{"formula": "a-SiO2-coated a-InGaZnO4", "case": "Ga vacancy with added 3 H (charge 0; 3.0 Å into the amorphous InGaZnO4 from the interface; nearest its centre are H at 1.3 Å, O at 1.7 Å and Ga at 1.8 Å) in a stack", "xc": "PBEsol on HSE06 geometries", "remark": "atoms' shifts narrowly missed their lab check; one small model of the interface; includes a wider rearrangement of the stack; an unsure alignment; atoms move off their sites", "initial-state In 3d binding energy shift due to the defect, for a single atom 2.7 Å from the defect centre [eV]": 0.31, "initial-state Ga 2p binding energy shift due to the defect, for a single atom 2.8 Å from the defect centre [eV]": -0.39, "initial-state In 3d binding energy shift due to the defect, for a single atom 2.9 Å from the defect centre [eV]": 0.00, "initial-state Ga 2p binding energy shift due to the defect, for a single atom 3.5 Å from the defect centre [eV]": -0.18, "initial-state O 1s binding energy shift due to the defect, for a single atom 3.6 Å from the defect centre [eV]": -0.30, "initial-state Zn 2p binding energy shift due to the defect, for a single atom 3.6 Å from the defect centre [eV]": 0.56}
{"formula": "amorphous multicomponent oxide with In, Ga and Zn cations in a mole ratio of 1:3:6", "case": "O atom (bonded to 1 Ga and 2 Zn; 3.01 Å from the defect) (the lower in coupling of 2 such) at an O vacancy holding one H (charge -1; as H on metal; the missing O was bonded to 1 Ga and 2 Zn; nearest metals Ga at 1.8 Å, Zn at 1.9 Å, Zn at 2.5 Å, Ga at 2.9 Å and Zn at 3.4 Å)", "xc": "r2SCAN", "remark": "such values missed their lab check; a learned potential made the glass; it may ionize in a larger cell; metals trap two of the electrons, and in HSE06 such forms are almost never as stable as charge +1", "electric quadrupole coupling constant C_Q of the O-17 nucleus [MHz]": -3.84, "η (EFG)": 0.64}
{"formula": "hydroxylated α-Al2O3(0001) slab bearing 15.3 bridging OH per square nanometer of surface", "case": "band of the Al-O stretch of OH bonded to two Al (3 modes per cell) at the reacting site after the step O-H* + HfCl4 → O-HfCl3* + HCl, cell area 1.4 nm²", "xc": "r²SCAN+rVV10", "remark": "the product may have lower forms", "average length of the stretching bonds [Å]": 1.800, "Cartesian IFC between the bonded atoms in the bond direction [eV/Å²]": 11.9}
{"formula": "3C-SiC", "case": "beryllium-on-silicon substitution (Be(Si)), 3C polytype, charge 0, spin 1, about C2v symmetry, nucleus: Si with 4 C at 1.87 to 1.90 Å, 1.87 Å from the atom with the most spin, mean of 2 alike", "xc": "r²SCAN on HSE06 geometries", "remark": "the isotropic part lacks core polarization", "²⁹Si Fermi contact term [MHz]": 10.2, "anisotropic ²⁹Si hyperfine constant b (A∥ = a + 2b) [MHz]": -0.76}
{"formula": "ZrCl4 adsorbed on α-cristobalite SiO2(101) with 4.9 OCH3 per nm²", "case": "coverage 0.61 per nm², intact", "xc": "r²SCAN+rVV10", "remark": "not checked against measurements; distant slab atoms move, so it may depend on the cell's size", "E_slab+ads − E_slab − E_ads,free [eV]": -1.06}
{"formula": "θ-TaN(0001), with a full layer of NH in the places of the next N", "case": "surface N atom (bonded to 3 Ta, and to Mo of the adsorbate; 0.1 Å above the adsorbate-free surface's top heavy atom) beside the adsorbed product of the step N-H* + MoO2Cl2 → N-MoO2Cl* + HCl, adsorbate coverage of 1.12 per nm²", "xc": "RPBE ΔSCF on r²SCAN+rVV10 geometries", "remark": "its lab check passed, but had no case like this; an idealized termination; the program warned about the relaxation's electronic state; the slab is probably too thin, so it may be 0.4 eV off; the product may have lower forms", "N 1s core-level binding energy (CLBE, Fermi-level reference, aligned to one measured peak) [eV]": 396.67, "N 1s CLS relative to the substrate component [eV]": -1.35}
{"formula": "Cu(C6H15NO3)(H2O)²⁺ (aq)", "case": "trigonal bipyramidal, doublet, ligand bound by 3 alcohol OH and 1 amine N, protonated at coordinated alcohol O ×3; ligand, in any protonation state: triethanolamine", "xc": "B3LYP-D4/C-PCM with no outer waters", "remark": "a structure keeps a stray imaginary mode", "bond distance between the copper centre and the ligand's amine N atom [Å]": 2.023, "shortest bond length from Cu to the ligand's alcohol OH [Å]": 2.081, "longest bond length from Cu to the ligand's alcohol OH [Å]": 2.115, "Cu–O_w bond distance [Å]": 1.991}
{"formula": "non-crystalline In-Zn oxide of metal composition In:Zn = 5:1", "case": "O atom (neighbours Zn at 1.93 Å (which has 4 O), Zn at 1.99 Å (4 O), In at 2.07 Å (6 O)), defect-free, melt-quenched sample 2, broadened by 1 eV, energy scale aligned to the experimental peak of ZnO", "xc": "LAK with a full core hole on r²SCAN geometries", "remark": "not checked against measurements; a learned potential made the glass", "O K-edge XANES peak height (absolute cross section, peak 1 of 5) [Mb]": 0.89, "O K-edge XAS peak cross-section (peak 2 of 5) [Mb]": 0.85, "σ_abs at the 3rd of 5 O K-edge peaks [Mb]": 0.51, "O K-edge NEXAFS peak height (absolute cross section, 4th of 5 peaks) [Mb]": 0.40, "O K-edge NEXAFS peak height (absolute cross section, 5th of 5 peaks) [Mb]": 0.40}
{"formula": "gas-phase dissociation Fe(chd)(CO)3 → Fe(CO)3 + chd", "case": "chd: 1,3-cyclohexadiene", "xc": "r²SCAN-D4//ωB97X-D3(BJ)", "remark": "not checked against measurements; the double hybrid and the other functionals disagree", "bond dissociation energy (BDE) at 0 K [eV]": 2.74}
{"formula": "initially bare Nb(110), after adsorbing 3.3 Br per nm²", "case": "reaction 1/2 Br2(g) → Br(surface), 0.92 nm² cell", "xc": "RPBE//r²SCAN+rVV10", "remark": "r2SCAN+rVV10 missed its lab check", "avg. reaction energy, zero to current coverage [eV]": -2.76, "ΔE_r averaged over the coverage interval starting at 1.1 nm⁻² and ending at this coverage [eV]": -2.77}
{"formula": "amorphous phase of As2Se3", "case": "one triplet O2 molecule, in the limiting constriction of one cell, whose centre lies 2.51 Å from the nearest atom of the undistorted network, shortest contact 2.64 Å for O···As", "xc": "rev-vdW-DF2 on r²SCAN+rVV10 geometries", "remark": "not checked against measurements; a learned potential made the glass; the search can miss sites where the gas takes an electron or reacts; what the saddle joins is unconfirmed; the barrier is only a lower bound for its path", "permeation activation energy E_P (maximum along the most favorable pathway through the glass, measured from the free gas) [eV]": 0.78, "bottleneck energy of the easiest diffusion path through the glass, relative to the most stable site [eV]": 0.95}
{"formula": "gas-phase abstraction Cu(P(CH3)3)Cp + O → Cu(P(CH2)(CH3)2)Cp + OH", "xc": "ωB97X-D3(BJ)", "entropy of activation along the spin-triplet route from free reactants at 298 K (1 bar standard state) [J/(mol K)]": -123.1, "ΔZPE‡ relative to separated reactants (triplet path) [kJ mol⁻¹]": -12.9}
{"formula": "bare, unpassivated (10-10) GaN", "case": "C atom (bonded to H, 2 C and Mg; one of 4 alike) of intact adsorbed MgCp2, adsorbate coverage of 1.01 per nm²", "xc": "r²SCAN+rVV10", "remark": "partly dissociated, with a bond stretched by over 18%", "internuclear distance of the carbon-hydrogen bond [Å]": 1.09, "shortest C-C bond distance [Å]": 1.40, "length of the longest carbon–carbon bond [Å]": 1.43, "internuclear distance of the carbon-magnesium bond [Å]": 2.34, "height above the topmost non-hydrogen atom of the adsorbate-free surface [Å]": 3.0}
{"formula": "second saddle point on the hydrolysis pathway of the Si-N bond of Si(OH)3-NHSiH3, a Si3N4 cluster model, in water", "case": "4 further explicit waters, in pure water, associative path; at this point: H transfer", "xc": "B3LYP-D4/C-PCM", "distance between the central Si and the leaving N [Å]": 1.973, "imaginary-mode frequency ν_i (magnitude) [cm⁻¹]": 764}
{"formula": "an O vacancy holding one H in amorphous In-Ge oxide (In:Ge = 5:1)", "xc": "HISS", "remark": "a learned potential made the glass; not checked against measurements; in r2SCAN it would probably ionise first at some sites", "site-to-site standard deviation of the lowest H hopping barrier, metal-to-metal hops, q = +1 [eV]": 0.75, "std. dev. over sites of the lowest single-hop barrier, H from metal to hydroxyl, charge +1 [eV]": 0.45}
{"formula": "amorphous multicomponent oxide with In, Ga and Zn cations in a mole ratio of 3:1:1", "case": "O atom (bonded to 2 In, 1 Ga and 1 Zn; 3.94 Å from the defect) at interstitial H (charge -1; as a hydroxyl; nearest metals Ga at 2.4 Å, Zn at 2.5 Å, In at 2.6 Å, In at 2.8 Å and In at 2.9 Å)", "xc": "HSE06 on r²SCAN geometries", "remark": "such values missed their lab check; a learned potential made the glass; it may ionize in a larger cell; metals trap two of the electrons, and in HSE06 such forms are almost never as stable as charge +1; includes a lasting rearrangement of the glass; the sign means little, as η is near 1", "electric quadrupole coupling constant C_Q of the O-17 nucleus [MHz]": 2.45}
{"formula": "amorphous multicomponent oxide with In, Ga and Zn cations in a mole ratio of 10:1:1", "case": "In atom (bonded to 5 O; 3.10 Å from the defect) at interstitial H (charge -1; as H on metal; nearest metals In at 1.7 Å, Zn at 2.2 Å, Ga at 3.0 Å, In at 3.1 Å and In at 3.5 Å)", "xc": "LAK on r²SCAN geometries", "remark": "such values missed their lab check, which had only other elements; a learned potential made the glass; usually not the lowest form at this charge; includes a lasting rearrangement of the glass", "C_Q (e²qQ/h) of ¹¹⁵In [MHz]": 207}
{"formula": "reaction Al(iPr-amd)Cl2* → AlCl2* + iPr-amd* on Al/Cu-terminated η2-CuAl(001) (axes b < c < a)", "case": "iPr-amd: N,N'-diisopropylacetamidinate", "xc": "harmonic transition-state theory on RPBE//rev-vdW-DF2", "remark": "the reactant is unbound in this method, so this means little", "base-10 logarithm of the forward reaction rate constant in s⁻¹ at 200 °C": 9.3, "base-10 logarithm of the forward reaction rate constant in s⁻¹ at 300 °C": 9.8, "base-10 logarithm of the forward reaction rate constant in s⁻¹ at 400 °C": 10.2}
{"formula": "MoN", "sg": "Pnma, #62", "case": "Ar at a vacancy trap on the Mo sublattice", "xc": "PBEsol on rescaled r²SCAN geometries", "remark": "not checked against measurements; the small cell strains the interstitial, raising its energy", "log10 of the vacancy concentration per host atom required to trap 50% of the Ar at 100 °C": -74.3, "log10 of the vacancy concentration per host atom required to trap 50% of the Ar at 400 °C": -41.2, "log10 of the vacancy concentration per host atom required to trap 50% of the Ar at 800 °C": -25.8}
{"formula": "H-passivated Si(110) surface with one H per top-layer Si", "case": "ordered monolayer of the alkene C6H12 (Si-H* + R-CH=CH2 → Si-CH2CH2R*, R = butyl)", "xc": "optB88-vdW on rev-vdW-DF2 geometries", "remark": "this kind of calculation missed its lab check", "energetically most favourable coverage on a per-molecule basis, of 3.19 and 4.79 [molecules/nm²]": 4.79}
{"formula": "ordered Hf0.5Zr0.5O2", "sg": "Pc, #7", "case": "tantalum-on-hafnium substitution complexed with a gallium-on-hafnium substitution (Ta(Hf)–Ga(Hf)), polar orthorhombic phase, Hf and Zr in alternate (001) planes, charge +1, spin 1/2, about C1 symmetry, nucleus: Zr with 7 O at 2.01 to 2.35 Å, 2.35 Å from the atom with the most spin", "xc": "r²SCAN on HSE06 geometries", "remark": "a lower, rearranged state exists", "quadrupole interaction constant eQV_zz/h for zirconium-91 [MHz]": -43.8, "Voronoi atomic spin population ρ [electrons]": -0.008}
{"formula": "amorphous Ga-Zn oxide (Ga:Zn = 1:2)", "case": "Ga atom (bonded to 4 O; to 5 O without the defect; 2.30 Å from the defect) at an O vacancy (charge +2; the missing O was bonded to 1 Ga and 3 Zn; nearest metals Zn at 2.1 Å, Ga at 2.3 Å, Zn at 2.5 Å, Zn at 2.7 Å and Zn at 2.9 Å)", "xc": "r2SCAN", "remark": "not checked against measurements; a learned potential made the glass; includes a lasting rearrangement of the glass; without the cell's charged background, about 0.2 eV higher per unit of positive charge; with the core hole its sign may differ", "initial-state Ga 1s core-level shift (CLS) from the mean Ga binding energy in the defect-free film [eV]": 0.78, "Ga 1s binding energy shift in the initial-state approximation, relative to the same atom without the defect [eV]": 0.58}
{"formula": "bilayer of GaSe-type GaInS2 (S-Ga-In-S from the bottom) on PtSe2 midway between AbC AccA and AbC BaaB stacking", "case": "bottom-up stacking notation, uppercase anions, strained into a commensurate 1×1 cell", "xc": "rev-vdW-DF2", "remark": "not checked against measurements", "potential step (top vacuum minus bottom vacuum) [mV]": -256.9}
{"formula": "polar orthorhombic (Pca2_1) HfO2, Y on 12.5% of cation sites, Ge on 6.25% of cation sites, compensating O vacancies on 3.12% of O sites", "case": "zero stress, single Hf26Y4Ge2O62 SQS, single domain, axis 1 ∥ long axis, axis 3 ∥ P (fluorite reference)", "xc": "r²SCAN+rVV10", "remark": "not checked against measurements; functionals disagree widely", "piezoelectric stress constant e33 [C/m2]": -1.02}
{"formula": "a shorted capacitor of polar (Pca21) HfO2 (001) between Mo(110) electrodes", "case": "8 cation planes thick, bcc Mo strained to fit the film, abrupt single-domain model, polarization counted from cubic fluorite, with 1/2 O added and 1/2 H added for each outermost cation at its top interface, polarized toward the top interface", "xc": "r²SCAN+rVV10", "remark": "not checked against measurements", "P_⊥ (E = 0, mid-film structure, vs. cubic fluorite) [μC/cm2]": 53.2, "D at the film center [μC/cm2]": 52.8, "mid-film ε_⊥ (vs. bulk clamped to the film's in-plane lattice) [%]": 0.0, "mean bulk cation–anion polar displacement along the out-of-plane direction [Å]": 0.29}
{"formula": "SiO2/Si0.75Ge0.25(110) interface with the Si0.75Ge0.25 strained to Si", "case": "Si dangling bond (backed by three Si, a centre of the Pb family) near the interface, 0.7 Å into the Si0.75Ge0.25 from interface 2, total charge 0, reaction: Si-H + H′2 → Si-H′ + HH′", "xc": "HISS", "remark": "one path at one site in one model; the same calculation in HSE06 missed its lab check", "forward reaction barrier [eV]": 2.65, "reverse activation energy [eV]": 2.65, "ΔE = E_final − E_initial [eV]": 0.00}
{"formula": "Mo_i in amorphous Ge2As3Se5", "case": "defect charge 0, energetically preferred site of each cell, arithmetic mean over cells", "xc": "PBEsol on r²SCAN geometries", "remark": "not checked against measurements; a learned potential made the glass; the guest binds to a flaw of the glass in some cells; this method may prefer other sites", "solution energy relative to bulk Mo [eV]": 0.17, "solution energy relative to a free molybdenum atom [eV]": -6.95}
{"formula": "interstitial H in amorphous In-Nb oxide (In:Nb = 5:1)", "case": "mean over sites", "xc": "HSE06 + transition-state theory with r²SCAN prefactors", "remark": "a learned potential made the glass; not checked against measurements; only 4 of 12 sites gave a value; in r2SCAN it would probably ionise first at some sites", "base-10 logarithm of the transition-state-theory rate (per second) for metal-bound H to hydroxyl conversion over the lowest barrier, q = -1, 100 °C": 1.5, "base-10 logarithm of the transition-state-theory rate (per second) for metal-bound H to hydroxyl conversion over the lowest barrier, q = -1, 250 °C": 4.9, "base-10 logarithm of the transition-state-theory rate (per second) for metal-bound H to hydroxyl conversion over the lowest barrier, q = -1, 400 °C": 6.8}
{"formula": "reaction Ru(C2H5)Cp(CO)2* → RuCp(CO)2* + C2H5* on Ru(10-15) precovered with 8.9 NH per nm²", "case": "surface cell area 1.69 nm²", "xc": "harmonic transition-state theory on rev-vdW-DF2", "remark": "this method missed its lab check on clean surfaces' barriers; may be too fast, as any rise to the separated fragments isn't counted", "base-10 logarithm of the forward reaction rate constant in s⁻¹ at 200 °C": -4.1, "base-10 logarithm of the forward reaction rate constant in s⁻¹ at 300 °C": -1.1, "base-10 logarithm of the forward reaction rate constant in s⁻¹ at 400 °C": 1.0, "log10 of the reactive sticking coefficient at 300 °C, neglecting site blocking by the layer": -7.0}
{"formula": "non-crystalline Ga-Zn oxide of metal composition Ga:Zn = 5:1", "case": "O atom (bonded to 2 Ga and 1 Zn; 2.74 Å from the defect) at an O vacancy (charge +2; the missing O was bonded to 2 Ga and 1 Zn; nearest metals Ga at 1.6 Å, Ga at 2.4 Å, Zn at 2.8 Å, Ga at 3.4 Å and Ga at 3.6 Å)", "xc": "HSE06 on r²SCAN geometries", "remark": "such values missed their lab check; a learned potential made the glass", "electric quadrupole coupling constant C_Q of the O-17 nucleus [MHz]": 5.83}
{"formula": "vapor-phase conversion of MoHCl3 and BH3 into MoH2Cl2 and BH2Cl by exchange of ligands", "xc": "PBE0-D3(BJ)//ωB97X-D3(BJ)", "remark": "not checked against measurements", "Δ_rH(298 K) [kJ mol⁻¹]": 41.2}
{"formula": "CH2CH2OH on C6H6/Mo(110) at a precoverage of 1.7 C6H6/nm²", "case": "surface cell area 1.75 nm²", "xc": "rev-vdW-DF2", "remark": "this method missed its lab check on clean surfaces; the clean surface was searched harder than the layer; the clean surface's cell may differ in width", "change in adsorption energy relative to the clean surface (positive = weaker binding) [eV]": 0.22}